First-principles data

monolayer of SnSe isostructural with SnS, biaxially strained by +4%, initialized in a polar state and then relaxed; HSE06 on r2SCAN+rVV10 geometries (remark: not checked against measurements); 2D electric polarization in the plane of the sheet 331 pC/m; effective charge per metal atom averaged over the polar displacement 4.1 e